crystal & symmetry & case & theory & remark & result \\
\hline
2-atom Ag nanocluster on a single-layer 1T-SnS$_2$ nanosheet & - & minimum-energy configuration found, non-reacted with the surface & PBEsol & the same calculation in r2SCAN+rVV10 missed its lab check & binding energy per atom against isolated adatoms (positive if bound) -0.20 eV; energy to detach one atom as an isolated adatom -0.41 eV; energy per atom relative to the bulk metal 1.35 eV; binding energy per atom against free atoms (positive if bound) 1.74 eV \\
amorphous In-Ga oxide (In:Ga = 2:1) & - & O atom (bonded to 2 In and 1 Ga at 1.89 to 2.04 Å), defect-free, quenched sample 6 & LAK on r2SCAN geometries & such values missed their lab check; a learned potential made the glass & quadrupole coupling C_Q of ¹⁷O 5.31 MHz \\
α-phase Al$_2$O$_3$(0001) surface after hydroxylation, with an areal density of bridging OH of 15.3 nm⁻² & - & reaction O-Al(OiPr)2* + H2O → O-Al(OH)(OiPr)* + iPrOH (co-reactant's ligand exchange; following O-H* + Al(OiPr)3 → O-Al(OiPr)2* + iPrOH; the grafted Al is bonded to one O and two OH of the surface), in-plane supercell area 1.37 nm² & transition-state theory on RPBE//r2SCAN+rVV10 & r2SCAN+rVV10 missed its lab check on barriers & log10 of the rate of crossing the barrier in s⁻¹ (from the gas at 1 Torr, per free site, 100 °C) -1.4; log10 of the rate of crossing the barrier in s⁻¹ (from the gas at 1 Torr, per free site, 200 °C) -0.8; log10 of the rate of crossing the barrier in s⁻¹ (from the gas at 1 Torr, per free site, 300 °C) -0.3; log10 of the rate of crossing the barrier in s⁻¹ (from the gas at 1 Torr, per free site, 400 °C) 0.0 \\
gas-phase oxidative addition of Si$_2$H$_6$ at Rh(hfac)(CO)$_2$ to form Rh(SiH$_3$)$_2$(hfac)(CO)$_2$ & - & hfac: hexafluoroacetylacetonate & PW6B95-D3(BJ)//ωB97X-D3(BJ) & the same calculation in ωB97M-V missed its lab check on transition metals' reaction enthalpies & reaction enthalpy at 298 K -36.3 kJ/mol \\
α-cristobalite SiO$_2$(101) with a single-silanol density of 4.9 nm⁻² & - & reaction Y-O-H* + SiCl4 → Y-O-SiCl3* + HCl (next cycle's ligand exchange; following O-H* + YCp3 → O-Y(C5H5)2* + CpH and then O-Y(C5H5)2* + H2O → O-Y(C5H5)(OH)* + CpH and then O-Y(C5H5)(OH)* + H2O → O-Y(OH)2* + CpH; the grafted Y is bonded to three O and one OH of the surface), A$_{cell}$ = 1.63 nm² & r2SCAN+rVV10 & this method missed its lab check on barriers; a barrierless path may exist; a higher saddle may lie on the way; a surface group had already gained or lost an atom, unlike in the equation; the starting fragment isn't quite the equation's & activation barrier (from the adsorbed state) 0.65 eV; transition-state energy (relative to the separated reactants) -0.47 eV; reverse barrier (from an intermediate) 1.36 eV; overall barrier (largest rise from any state to a later one, desorption included) 0.74 eV \\
alpha-As$_2$Se$_3$ & - & Ag replacing As ($\mathrm{Ag_{As}}$), 4e Wyckoff site, 3 Se neighbours, mean distance 2.42 Å & r2SCAN+rVV10 & - & distance from the Ag atom to its nearest neighbour, Se (charge -2) 2.58 Å; displacement of the Ag atom from the lattice site (charge -2) 0.14 Å \\
amorphous In-Ga oxide (In:Ga = 1:5) & - & O atom (bonded to 1 In and 2 Ga at 1.83 to 2.21 Å), defect-free, quenched sample 4 & r2SCAN with semicore states & such values missed their lab check; a learned potential made the glass & quadrupole coupling C_Q of ¹⁷O -4.36 MHz \\
Si impurity at the coincidence interface of (111)-oriented Cu and (0001)-oriented Ti & - & area per solute 0.66 nm², surface cell ratio 4:3, relative rotation 30°, residual Ti strain -0.6% / -0.6% & r2SCAN & this method missed its lab check; an idealized interface, with no sites tried inside the Ti; the conductor would break within itself first & Rice-Wang change in the work of separation per solute atom (negative if embrittling) (solute on the Cu fracture surface) -0.04 eV; change in the work of separation per area (solute on the Cu fracture surface) -0.01 J/m² \\
α-GaN & - & interstitial Li complexed with Li replacing Ga ($\mathrm{Li_{i}}$–$\mathrm{Li_{Ga}}$), charge state 0, total spin 1/2, point group approx. Cs & HSE06 & - & net spin on all the Ga atoms -0.02 electrons; net spin on all the Li atoms 0.03 electrons; net spin on all the N atoms 0.99 electrons \\
diamond(111), with one H on each top C atom & - & gain peak (mostly the C-H stretch of CH bonded to three C; the higher in wavenumber of 2 such) in the infrared difference spectrum (after less before, reacting groups only, field normal to the surface, 20 cm-1 line width) of the step C-H* + Hf(NMe2)4 → C-Hf(NMe2)3* + HNMe2, 0.9 nm² cell & r2SCAN+rVV10 & not checked against measurements; the product may have lower forms & infrared intensity gained (per cell, as that of one line of the same height) 11 km/mol \\
reaction Hf(MeCp)* → Hf* + (MeCp)* on Hf/N-terminated HfN(100) & - & - & harmonic transition-state theory on r2SCAN+rVV10//rev-vdW-DF2 & the same calculation in rev-vdW-DF2 missed its lab check on barriers; DFT didn't follow the whole path & log10 of the forward rate constant in s⁻¹ (200 °C) -0.9; log10 of the forward rate constant in s⁻¹ (300 °C) 1.4; log10 of the forward rate constant in s⁻¹ (400 °C) 3.0; log10 of the backward rate constant in s⁻¹ (300 °C, per site at unit coverages) 11.0 \\
an O vacancy with added S near the interface of amorphous Al2O3 on amorphous In3GaZn2O8 & - & 0.4 Å into the amorphous Al2O3 from interface 1 & r2SCAN & one site in one model; a lower structure may be missing; the passivant doesn't stay bonded at the defect; its depth differs with its charge; not checked against measurements & binding energy (positive if bound) relative to a free S atom (Fermi level at the VBM of amorphous In3GaZn2O8) 2.90 eV; binding energy (positive if bound) relative to a free S atom (Fermi level at mid-gap of amorphous In3GaZn2O8) 1.35 eV \\
zinc-blende InAs & F-43m & Mo on In's site, charge +1, 2 unpaired electrons & PBEsol & the host's gap nearly or wholly closes in this functional & stretching force constant between Mo and As (the 4 nearest As) 7.9 eV/Å² \\
CHCCHCC* → CHCC* + CHC* on O-precovered (6.6 nm⁻²) Al/Co-terminated CoAl(110) & - & slab cell with a surface area of 0.91 nm² & harmonic transition-state theory on RPBE//rev-vdW-DF2 & the layer rearranges into a higher form than its reference, and a lower one may exist; the barrier may be far too high, as the top wasn't joined to the reactant; no saddle, as the path falls straight to the products & log10 of the forward rate constant in s⁻¹ (200 °C) 0.7; log10 of the forward rate constant in s⁻¹ (300 °C) 3.0; log10 of the forward rate constant in s⁻¹ (400 °C) 4.7; log10 of the backward rate constant in s⁻¹ (300 °C, per site at unit coverages) -2.8 \\
amorphous Ga-Zn oxide (Ga:Zn = 1:5) & - & Ga atom (neighbours O at 1.86, 1.87 and 1.88 Å; nearest metal Zn at 2.68 Å; 1.86 Å from the defect) with the most spin in its sphere at an O vacancy holding one H (charge 0; as H on metal; the missing O was bonded to 1 Ga and 3 Zn; nearest metals Zn at 1.6 Å, Ga at 1.9 Å, Zn at 2.3 Å, Zn at 2.3 Å and Ga at 3.2 Å) & r2SCAN & not checked against measurements; a learned potential made the glass; it may ionize in a larger cell; this method's Ga and In couplings were 30 to 70% too small in two measured radicals; the isotropic part lacks core polarization; this form is never the stable one in HSE06 & isotropic ⁶⁹Ga hyperfine coupling 2582 MHz; principal ⁶⁹Ga hyperfine value (smallest in size) 2519 MHz; principal ⁶⁹Ga hyperfine value (middle in size) 2522 MHz; principal ⁶⁹Ga hyperfine value (largest in size) 2704 MHz \\
the intermediate in the aqueous oxidation of the Si-H bond of Si(OH)3-H by H2O2 with F⁻ & - & 3 further explicit waters, etchant at 1 mol/L, its parts already together, multistep oxidation; at this point: adduct & B3LYP-D4/C-PCM & - & Si-H distance (bond to the leaving group) 1.489 Å \\
elementary reaction Ta(NH)I$_4$* + H* → Ta(NH)I$_3$* + HI* on ε-TaN(10$\bar{1}$1) with N termination & - & - & harmonic transition-state theory on optB88-vdW//rev-vdW-DF2 & the same calculation in rev-vdW-DF2 missed its lab check on barriers; a pose with a barely broken bond is lower; a much lower path may exist & log10 of the backward rate constant in s⁻¹ (300 °C, per site at unit coverages) 6.4 \\
amorphous In-Ga oxide (In:Ga = 3:1) & - & O atom (bonded to 1 In and 2 Ga; 2.79 Å from the defect) at interstitial H (charge -1; as H on metal; nearest metals Ga at 1.6 Å, In at 2.4 Å, In at 3.1 Å, In at 3.3 Å and Ga at 3.6 Å) & r2SCAN & such values missed their lab check; a learned potential made the glass; usually not the lowest form at this charge; includes a lasting rearrangement of the glass; the sign means little, as η is near 1 & quadrupole coupling C_Q of ¹⁷O -4.90 MHz; field-gradient asymmetry η 0.91 \\
ruthenium (10$\bar{1}$0) surface, bare before adsorption, with 8.7 × 10¹⁴ I atoms/cm² adsorbed & - & reaction 1/2 I2(g) → I(surface), 0.92 nm² slab cell & rev-vdW-DF2//r2SCAN+rVV10 & r2SCAN+rVV10 missed its lab check; its electronic state is in doubt; r2SCAN+rVV10's magnetism here may be an artefact & mean reaction energy (from zero up to this coverage) -1.94 eV; mean reaction energy (from 6.5 per nm² up to this coverage) -0.87 eV \\
ferroelectric orthorhombic HfO$_2$ & - & Zr replacing Hf complexed with N replacing O ($\mathrm{Zr_{Hf}}$–$\mathrm{N_{O}}$), charge 0, spin 1/2, on the O site with 3 Hf at a mean 2.10 Å, about C1 symmetry, nucleus: O with 4 Hf at 2.13 to 2.24 Å, 2.78 Å from the atom with the most spin & DD-PBE0 on HSE06 geometries & the electron may be partly the host's own & isotropic ¹⁷O hyperfine coupling a -10.3 MHz; axial ¹⁷O hyperfine coupling b (A∥ = a + 2b) -4.23 MHz; quadrupole coupling eQVzz/h of ¹⁷O -1.54 MHz; net spin on the atom (in its Voronoi cell) 0.025 electrons \\
OsAl & Pm$\bar{3}$m, no. 221 & free-standing 1.47 nm diameter [100] nanowire, 38-atom Al$_{19}$Os$_{19}$ repeat unit, axial transport at 300 K & r2SCAN & not checked against measurements; magnetic here, unlike the bulk, perhaps spuriously; functionals differ widely on its moments & ballistic conductance 17.9 G₀; ballistic conductance per cross-sectional area 0.813 ×10¹⁵ S/m²; ratio to the bulk's ballistic conductance per area 0.646; ratio to the bulk's conductivity (at the same constant relaxation time) 0.443; share of the ballistic conductance in the majority spin channel 48 % \\
CH2 adsorbed on Al-terminated γ-TiAl(110) precovered with 10.2 CH3 per nm² & - & slab cell with a surface area of 1.37 nm² & rev-vdW-DF2 & the surface itself rearranges; the layer rearranges into a lower form than its reference; the layer has a lower arrangement that the search missed; may include a further rebuilding of the surface & shortest bond from adsorbate C to surface Al 2.06 Å; shortest bond from adsorbate C to surface Ti 2.23 Å; shortest bond from adsorbate H to surface Ti 1.96 Å; longest C-H bond length within the adsorbate 1.15 Å \\
glassy SnO$_2$ & - & reaction Sn-O + H2 → Sn-H + H-O of one molecule with one Sn-O bond, a single typical 2.03 Å bond between the attacked Sn (bound to 6 O) and the leaving O (bound to 3 Sn, angles to the bond 107° and 127°) & r2SCAN+rVV10 & a learned potential made the glass & theoretical gap of the cell at Γ (before the molecule comes) 1.21 eV; theoretical gap of the cell at Γ (with the molecule beside it, before it reacts) 1.32 eV \\
gas-phase ion-pair formation e⁻ + MnCp(CO)(NCMe) → MnCp(CO)⁻ + MeCN⁺ + e⁻ & - & NCMe: acetonitrile & ωB97M-V//ωB97X-D3(BJ) & not checked against measurements; a ground state's spin is unsure; spin-contaminated & thermochemical threshold energy at 0 K 11.91 eV \\
Ga$_2$O$_3$ & C2/m, no. 12 & cleavage on the (101) plane, prototype: β-Ga2O3, cell: b < c < a, beta = 104°, cut: corrugated, interlock: 1.27 Å, termination: Ga/Ga & PBEsol on rescaled r2SCAN geometries & not checked against measurements; may depend on the slab's thickness; the clean faces are a reconstruction, which may need heat to form & relaxed work of separation (both faces together, in the 1×1 cell) 2.77 J/m² \\
zinc-blende GaAs & - & interstitial W ($\mathrm{W_{i}}$), charge +2, spin 1, about C3v symmetry, nucleus: As with 4 Ga at 2.46 to 2.55 Å and 1 W at 2.85 Å, 2.85 Å from the atom with the most spin, mean of 3 alike & HSE06 & the isotropic part lacks core polarization; in a test radical the isotropic part was over 25% off the all-electron value & principal ⁷⁵As hyperfine value (smallest in size) -4.72 MHz; principal ⁷⁵As hyperfine value (middle in size) 9.00 MHz; principal ⁷⁵As hyperfine value (largest in size) -16.8 MHz \\
a-InGaZnO (In:Ga:Zn = 3:1:1) & - & O atom (bonded to 3 In and 1 Ga; 3.73 Å from the defect) at an O vacancy (charge 0; the missing O was bonded to 2 In, 1 Ga and 1 Zn; nearest metals Ga at 1.4 Å, In at 2.0 Å, In at 2.2 Å, Zn at 2.6 Å and Ga at 3.2 Å) & LAK on r2SCAN geometries & such values missed their lab check; a learned potential made the glass; it may ionize in a larger cell & quadrupole coupling C_Q of ¹⁷O -1.86 MHz \\
Zr(NH$_2$)$_2$F$_2$···NH$_3$ precursor complex on the gas-phase protolysis pathway to Zr(NH$_2$)$_3$F + HF & - & spin-zero state & ωB97X-D3(BJ) & - & H-F distance (bond that the reaction forms) 2.91 Å; H-F Mayer bond order (bond that the reaction forms) 0.00 \\
a-InGaZnO$_4$ with 6.9 surface OH sites per nm² & - & band of the rock of CH3 bonded to C (mixed with the skeletal bend at Al bonded to C and three O; the 4th highest in wavenumber of 4 such; one mode per cell) at the reacting site before the step O-AlMe(OiPr)* + H2O → O-Al(OH)(OiPr)* + CH4 (earlier: AlMe2(OiPr) monomer binds at O-H and loses Me as CH4), 1.2 nm² per periodic cell & PBEsol & such values missed their lab check in r2SCAN+rVV10; one small patch, and a learned potential made the glass & harmonic wavenumber 436 cm-1 \\
amorphous organosilicate dielectric (SiCOH) averaging 0.33 methyl groups per silicon atom (simulated as Si$_{30}$C$_{10}$O$_{55}$H$_{30}$) & - & reaction Si-O + HBr → Si-Br + H-O of one molecule with one Si-O bond, product state for one 1.62 Å Si–O bond chosen for a low-energy transition state, attacked Si bonded to 4 O, leaving O bonded to 2 Si with a bond angle of 122° & r2SCAN+rVV10 & the glass is a bond-switching model; the attacked bond doesn't fully break & distance from the attacked Si to the leaving O 2.11 Å; distance from the attacked Si to the molecule's Br 2.28 Å; distance from the molecule's Br to the transferred H 2.35 Å; distance from the leaving O to the transferred H 0.97 Å \\
Ti$_2$AlN & P6$_3$/mmc, no. 194 & C diffusing interstitially, ground state C_N with the N atom pushed out, fast direction lying in (001), p(CH$_4$) = p(H$_2$) = 1 bar, infinite dilution, compound formation suppressed & r2SCAN + harmonic transition-state theory & not checked against measurements; the lowest interstitial has a host atom off its site, which may take a high barrier to reach; in the undisturbed crystal it would dissolve less, bind to vacancies more strongly and perhaps move faster; reaching this path from the most stable site may cost more; beyond the dilute limit, so only a formal value & log10 of the permeability in atoms/(m s) (800 °C) 13.0 \\
amorphous ternary oxide containing gallium and zinc in a mole ratio of 1 to 1 & - & O atom (neighbours Ga at 1.80 Å (which has 4 O), Ga at 1.84 Å (4 O), Zn at 1.96 Å (4 O)), pristine structure from quench run 5 & r2SCAN ΔSCF & not checked against measurements; a learned potential made the glass & core-level O 1s binding-energy shift (relative to its element's mean in the defect-free film) -0.09 eV \\